Task: estimate the r2SCAN+rVV10 result for (010) cleavage of P (Cmce) (black-P (A17) type, a < c < b, cut between atomic planes 3.22 Å apart).
Answer: longitudinal elastic stiffness along the plane's normal 47 GPa